| crystal | symmetry | system | theory | remark | result |
|---|---|---|---|---|---|
| 3C-SiC | F-43m | B on Si's site next to B on Si's site, 3C polytype, charge -1, spin 1/2, about Cs symmetry, nucleus: Si with 4 C at 1.87 to 1.90 Å, 1.87 Å from the atom with the most spin, mean of 2 alike | DD-PBE0 on HSE06 geometries | - | Voronoi spin population of the atom 0.012 electrons |
| alpha-Al<sub>2</sub>O<sub>3</sub> | No. 167 | Cr<sub>Al</sub> center, charge -1, spin 2, about C1 symmetry, nucleus: Cr with 6 O at 1.97 to 2.20 Å, part of the defect and with the most spin | HSE06 | - | Voronoi spin population of the atom 3.636 electrons; s-orbital spin population in the atom's PAW sphere 0.024 electrons; p-projected spin magnetization within the atom's PAW sphere 0.031 electrons; d-orbital spin population in the atom's PAW sphere 3.587 electrons |
| monoclinic HfO<sub>2</sub> | No. 14 | (Zr<sub>Hf</sub> + C<sub>O</sub>) complex, charge +3, spin 1/2, on the O site with 3 Hf at a mean 2.08 Å, about C1 symmetry, nucleus: Hf with 6 O at 2.06 to 2.19 Å and 1 C at 2.31 Å, 2.31 Å from the atom with the most spin | r2SCAN on HSE06 geometries | - | Voronoi spin population of the atom 0.090 electrons |
| hafnon (HfSiO<sub>4</sub>) | - | Mn<sub>Hf</sub> center, charge 0, spin 3/2, about C2v symmetry, nucleus: Hf with 8 O at 2.09 to 2.27 Å, 3.47 Å from the atom with the most spin, mean of 2 alike | PBEsol on HSE06 geometries | - | Voronoi spin population of the atom 0.001 electrons |
| hexagonal gallium nitride | - | technetium at the gallium position, charge +2, spin 1, about C3v symmetry, nucleus: Tc with 4 N at 1.90 to 1.92 Å, part of the defect and with the most spin | PBEsol on HSE06 geometries | - | Voronoi spin population of the atom 1.288 electrons |
| diamond cubic Si | No. 227 | (N<sub>i</sub> + S<sub>Si</sub>) complex, charge 0, spin 1/2, about Cs symmetry, nucleus: Si with 4 Si at 2.36 to 2.37 Å, 5.91 Å from the atom with the most spin, mean of 2 alike | PBEsol on HSE06 geometries | the cell is far too small for this state | Voronoi spin population of the atom 0.010 electrons |
| HfZrO<sub>4</sub> | No. 7 | (Ta<sub>Hf</sub> + La<sub>Hf</sub>) complex, polar orthorhombic phase, Hf and Zr in alternate (001) planes, charge +1, spin 1/2, about C1 symmetry, nucleus: La with 8 O at 2.29 to 2.96 Å, part of the defect, 2.32 Å from the atom with the most spin | r2SCAN on HSE06 geometries | a lower, rearranged state exists | Voronoi spin population of the atom 0.032 electrons |
| alpha-quartz SiO<sub>2</sub> | No. 154 | (Cu<sub>i</sub> + Mg<sub>Si</sub>) complex, charge +2, spin 3/2, about C1 symmetry, nucleus: Si with 4 O at 1.59 to 1.68 Å, 1.68 Å from the atom with the most spin | HSE06 | - | Voronoi spin population of the atom -0.014 electrons; s-orbital spin population in the atom's PAW sphere -0.004 electrons; p-projected spin magnetization within the atom's PAW sphere -0.011 electrons; d-orbital spin population in the atom's PAW sphere -0.003 electrons |
| rutile SnO<sub>2</sub> | - | Rh<sub>Sn</sub> center, charge +1, spin 1, about D2h symmetry, nucleus: Rh with 6 O at 1.94 to 1.96 Å, part of the defect and with the most spin | HSE06 | - | Voronoi spin population of the atom 1.167 electrons; s-orbital spin population in the atom's PAW sphere 0.004 electrons; p-projected spin magnetization within the atom's PAW sphere 0.001 electrons; d-orbital spin population in the atom's PAW sphere 1.163 electrons; f component of the site's PAW-sphere spin magnetisation -0.001 electrons |
| diamond (C) | - | (Sn<sub>C</sub> + Mg<sub>C</sub>) complex, charge +1, spin 1/2, about Cs symmetry, nucleus: Sn with 6 C at 1.97 to 2.31 Å and 1 Mg at 2.26 Å, part of the defect, 1.99 Å from the atom with the most spin | r2SCAN on HSE06 geometries | - | Voronoi spin population of the atom 0.009 electrons |
| ZrSiO<sub>4</sub> | No. 141 | (V<sub>O</sub> + P<sub>Si</sub>) complex, charge 0, spin 1/2, about Cs symmetry, nucleus: Zr with 7 O at 2.12 to 2.28 Å, 3.67 Å from the atom with the most spin | PBEsol on HSE06 geometries | - | Voronoi spin population of the atom 0.177 electrons |
| diamond-cubic Ge | - | (V<sub>Ge</sub> + P<sub>Ge</sub>) complex, at the measured lattice, charge -2, spin 1/2, about Cs symmetry, nucleus: Ge with 4 Ge at 2.45 to 2.49 Å, 4.33 Å from the atom with the most spin, mean of 2 alike | r2SCAN on HSE06 geometries | probably depends on the cell's size; sensitive to the k-mesh | Voronoi spin population of the atom 0.036 electrons |
| zinc-blende GaAs | F-43m | S on As's site next to interstitial H, charge +1, spin 1/2, about C3v symmetry, nucleus: Ga with 4 As at 2.44 to 2.45 Å, 6.78 Å from the atom with the most spin, mean of 3 alike | HSE06 | this charge is never the stable one | Voronoi spin population of the atom 0.015 electrons; s-orbital spin population in the atom's PAW sphere 0.003 electrons; p-projected spin magnetization within the atom's PAW sphere 0.007 electrons; d-orbital spin population in the atom's PAW sphere 0.003 electrons |
| zinc-blende InP | - | In<sub>P</sub> center, charge 0, spin 1, about C3v symmetry, nucleus: P with 4 In at 2.56 to 2.57 Å, 4.19 Å from the atom with the most spin, mean of 6 alike | DD-PBE0 on HSE06 geometries | - | Voronoi spin population of the atom 0.071 electrons |
| monoclinic ZrO2 | P21/c | La on Zr's site next to Ti on Zr's site, charge 0, spin 1/2, about C1 symmetry, nucleus: La with 7 O at 2.24 to 2.50 Å, part of the defect, 4.49 Å from the atom with the most spin | HSE06 | a lower, rearranged state exists | Voronoi spin population of the atom 0.009 electrons; s-orbital spin population in the atom's PAW sphere 0.001 electrons; p-projected spin magnetization within the atom's PAW sphere 0.005 electrons; d-orbital spin population in the atom's PAW sphere 0.001 electrons; f component of the site's PAW-sphere spin magnetisation 0.001 electrons |
| A-La<sub>2</sub>O<sub>3</sub> | - | Mn<sub>La</sub> center, charge 0, spin 2, about C1 symmetry, nucleus: La with 7 O at 2.35 to 2.73 Å, 3.38 Å from the atom with the most spin, mean of 2 alike | r2SCAN on HSE06 geometries | - | Voronoi spin population of the atom 0.002 electrons |
| zinc-blende GaP | No. 216 | Hf<sub>Ga</sub> center, charge 0, spin 1/2, about D2 symmetry, nucleus: P with 4 Ga at 2.35 to 2.36 Å, 5.99 Å from the atom with the most spin, mean of 4 alike | DD-PBE0 on HSE06 geometries | - | Voronoi spin population of the atom 0.007 electrons |
| zinc-blende SiGe | No. 216 | Ag<sub>Si</sub> center, an ordered alloy, charge +1, spin 1, about Cs symmetry, nucleus: Ge with 3 Si at 2.38 to 2.39 Å and 1 Ag at 2.52 Å, with the most spin | HSE06 | - | Voronoi spin population of the atom 0.287 electrons; s-orbital spin population in the atom's PAW sphere 0.016 electrons; p-projected spin magnetization within the atom's PAW sphere 0.155 electrons; d-orbital spin population in the atom's PAW sphere 0.003 electrons |
| cubic Y<sub>2</sub>O<sub>3</sub> | No. 206 | Sb<sub>Y</sub> center, charge -3, spin 1/2, on the Y site with 6 O at a mean 2.28 Å, about C2 symmetry, nucleus: Y with 6 O at 2.15 to 2.36 Å, 3.67 Å from the atom with the most spin, mean of 2 alike | r2SCAN on HSE06 geometries | this charge is never the stable one | Voronoi spin population of the atom 0.005 electrons |